Simulation summary

1. monoclinic CoSi (C2/m): MS-B86bl (remark: doubtful: it includes the strain energy of another functional's geometry) energy relative to the P213 structure 88.20 meV/atom